Simulation summary

cubic CdSe (space group No. 216), -1% strain applied along the [110] axis
functional: PBEsol on HSE06 bands + spin-orbit coupling
300 K electron mobility averaged over x, y and z: 773.3 cm2/V·s
electron mobility parallel to the applied stress at 300 K: 771.1 cm2/V·s
mean transverse electron mobility (⊥ to the loading axis, 300 K): 774.4 cm2/V·s
hole mobility μ_h at 300 K (averaged over directions): 50.95 cm2/V·s
hole mobility along the stress direction at 300 K: 69.50 cm2/V·s
average hole mobility perpendicular to the stress at 300 K: 41.68 cm2/V·s
experiment: unstrained CdSe (zincblende, F-43m): hole mobility 10 cm²/(V s) (intrinsic); unstrained CdSe (β, F-43m): electron mobility 500 cm²/(V s) (single crystal, 300 K, largest measured, nearly pure)

LiInSe2 (space group No. 115)
functional: PBEsol on HSE06 bands + spin-orbit coupling
300 K electron mobility averaged over x, y and z: 320.5 cm2/V·s
basal-plane electron mobility at 300 K: 314.0 cm2/V·s
300 K electron mobility along the crystallographic c-axis: 333.5 cm2/V·s
hole mobility μ_h at 300 K (averaged over directions): 33.04 cm2/V·s
μ_h (⊥ c, 300 K): 34.98 cm2/V·s
out-of-plane (c-axis) hole mobility at 300 K: 29.17 cm2/V·s
experiment: LiInSe2 (orthorhombic, Pna21): electron mobility 137 cm²/(V s)

InGaAl2N4 (space group No. 166)
functional: PBEsol on HSE06 bands + spin-orbit coupling
300 K electron mobility averaged over x, y and z: 466.1 cm2/V·s
basal-plane electron mobility at 300 K: 437.9 cm2/V·s
300 K electron mobility along the crystallographic c-axis: 522.8 cm2/V·s
μ_n (∥ strain plane, avg., 300 K): 437.9 cm2/V·s
mobility of electrons along the normal to the strained plane at T = 300 K: 522.8 cm2/V·s
hole mobility μ_h at 300 K (averaged over directions): 53.60 cm2/V·s

ordered Ge0.125Si0.875 (space group No. 215)
functional: PBEsol on HSE06 bands + spin-orbit coupling
remark: doubtful
300 K electron mobility averaged over x, y and z: 1875 cm2/V·s
electron mobility parallel to the applied stress at 300 K: 1875 cm2/V·s
mean transverse electron mobility (⊥ to the loading axis, 300 K): 1875 cm2/V·s
hole mobility μ_h at 300 K (averaged over directions): 766.9 cm2/V·s
hole mobility along the stress direction at 300 K: 766.9 cm2/V·s
average hole mobility perpendicular to the stress at 300 K: 766.9 cm2/V·s

ordered Mg0.75Hg0.25S (space group No. 215), -2.25% strain applied along the [001] axis
functional: PBEsol on HSE06 bands + spin-orbit coupling
300 K electron mobility averaged over x, y and z: 194.2 cm2/V·s
electron mobility parallel to the applied stress at 300 K: 190.9 cm2/V·s
mean transverse electron mobility (⊥ to the loading axis, 300 K): 195.8 cm2/V·s

ordered In0.5Al0.5Sb (space group No. 115), under biaxial strain of +2% in the (001) plane
functional: PBEsol on HSE06 bands + spin-orbit coupling
remark: doubtful: the result may have an error that comes from the set-up or the analysis
300 K electron mobility averaged over x, y and z: 8311 cm2/V·s
μ_n (∥ strain plane, avg., 300 K): 8442 cm2/V·s
mobility of electrons along the normal to the strained plane at T = 300 K: 8048 cm2/V·s

Zr2N2Se (space group No. 164)
functional: PBEsol on HSE06 bands + spin-orbit coupling
300 K electron mobility averaged over x, y and z: 183.2 cm2/V·s
basal-plane electron mobility at 300 K: 217.9 cm2/V·s
300 K electron mobility along the crystallographic c-axis: 113.8 cm2/V·s
hole mobility μ_h at 300 K (averaged over directions): 103.6 cm2/V·s
μ_h (⊥ c, 300 K): 128.5 cm2/V·s
out-of-plane (c-axis) hole mobility at 300 K: 53.74 cm2/V·s

CsIrS2 (space group No. 166)
functional: PBEsol on HSE06 bands + spin-orbit coupling
300 K electron mobility averaged over x, y and z: 97.58 cm2/V·s
basal-plane electron mobility at 300 K: 119.1 cm2/V·s
300 K electron mobility along the crystallographic c-axis: 54.60 cm2/V·s
hole mobility μ_h at 300 K (averaged over directions): 16.41 cm2/V·s
μ_h (⊥ c, 300 K): 21.86 cm2/V·s
out-of-plane (c-axis) hole mobility at 300 K: 5.493 cm2/V·s

ordered Sc0.25Al0.75N (space group No. 156), under biaxial strain of -1% in the (0001) plane
functional: PBEsol on HSE06 bands + spin-orbit coupling
300 K electron mobility averaged over x, y and z: 40.58 cm2/V·s
μ_n (∥ strain plane, avg., 300 K): 60.74 cm2/V·s
mobility of electrons along the normal to the strained plane at T = 300 K: 0.256 cm2/V·s
hole mobility μ_h at 300 K (averaged over directions): 54.77 cm2/V·s
in-plane averaged hole mobility μ_h (strained plane, T = 300 K): 52.98 cm2/V·s
μ_p normal to the strained plane at 300 K: 58.34 cm2/V·s

Al3SiCN3 (space group No. 6)
functional: PBEsol on HSE06 bands + spin-orbit coupling
300 K electron mobility averaged over x, y and z: 478.9 cm2/V·s
hole mobility μ_h at 300 K (averaged over directions): 44.86 cm2/V·s

ordered Mg0.5Zn0.5O (space group No. 141), under biaxial strain of -1.5% in the (001) plane
functional: PBEsol on HSE06 bands + spin-orbit coupling
300 K electron mobility averaged over x, y and z: 213.7 cm2/V·s
μ_n (∥ strain plane, avg., 300 K): 230.5 cm2/V·s
mobility of electrons along the normal to the strained plane at T = 300 K: 180.2 cm2/V·s

cubic AlN (space group No. 216)
functional: PBEsol on HSE06 bands + spin-orbit coupling
300 K electron mobility averaged over x, y and z: 634.6 cm2/V·s
μ_n (∥ strain plane, avg., 300 K): 634.6 cm2/V·s
mobility of electrons along the normal to the strained plane at T = 300 K: 634.6 cm2/V·s
hole mobility μ_h at 300 K (averaged over directions): 27.21 cm2/V·s
in-plane averaged hole mobility μ_h (strained plane, T = 300 K): 27.21 cm2/V·s
μ_p normal to the strained plane at 300 K: 27.21 cm2/V·s
experiment: AlN (P63mc): electron mobility 426 cm²/(V s), hole mobility 14 cm²/(V s) (298 K)

Be4IrGa (space group No. 216)
functional: PBEsol on HSE06 bands + spin-orbit coupling
remark: doubtful
300 K electron mobility averaged over x, y and z: 198.2 cm2/V·s
hole mobility μ_h at 300 K (averaged over directions): 411.1 cm2/V·s

antiperovskite Sr3NSb (space group Pm-3m), -2% biaxial strain in the (001) plane
functional: PBEsol on HSE06 bands + spin-orbit coupling
300 K electron mobility averaged over x, y and z: 154.2 cm2/V·s
μ_n (∥ strain plane, avg., 300 K): 103.8 cm2/V·s
mobility of electrons along the normal to the strained plane at T = 300 K: 254.8 cm2/V·s
hole mobility μ_h at 300 K (averaged over directions): 154.6 cm2/V·s
in-plane averaged hole mobility μ_h (strained plane, T = 300 K): 176.3 cm2/V·s
μ_p normal to the strained plane at 300 K: 111.1 cm2/V·s

rock-salt CdS, -0.5% strain applied along the [110] axis
functional: PBEsol on HSE06 bands + spin-orbit coupling
remark: doubtful: the k-mesh, or the interpolation on it, may be too coarse
300 K electron mobility averaged over x, y and z: 195.1 cm2/V·s
electron mobility parallel to the applied stress at 300 K: 191.3 cm2/V·s
mean transverse electron mobility (⊥ to the loading axis, 300 K): 197.0 cm2/V·s
experiment: unstrained CdS (P63mc): electron mobility 0.034 m²/(V s) (300 K, pure)

GaAl2P2As (space group No. 119), under biaxial strain of +3% in the (001) plane
functional: PBEsol on HSE06 bands + spin-orbit coupling
300 K electron mobility averaged over x, y and z: 329.3 cm2/V·s
μ_n (∥ strain plane, avg., 300 K): 447.2 cm2/V·s
mobility of electrons along the normal to the strained plane at T = 300 K: 93.45 cm2/V·s
hole mobility μ_h at 300 K (averaged over directions): 391.6 cm2/V·s
in-plane averaged hole mobility μ_h (strained plane, T = 300 K): 317.9 cm2/V·s
μ_p normal to the strained plane at 300 K: 538.9 cm2/V·s